When the band of the Si-O stretch of OH bonded to Si (mixed with the motion of the slab's own bonds; bend of OH bonded to Si; the higher in wavenumber of 2 such; 2 modes per cell) at the reacting site after the step O-SiH2I* + H2O → O-SiH2(OH)* + HI (earlier: SiH2I2 binds at O-H and loses I as HI) on α-cristobalite SiO2(101) with 4.9 single silanols per nm² (1.6 nm² cell) is calculated with r2SCAN+rVV10 (remark: such values missed their lab check in r2SCAN+rVV10; the product may have lower forms), the minimum harmonic wavenumber among the band's modes is 951 cm-1, the harmonic vibrational frequency of the band's highest mode is 960 cm-1, the harmonic wavenumber for polarization perpendicular to the surface is 951 cm-1 and the harmonic frequency ω as probed by a surface-parallel IR field is 957 cm-1.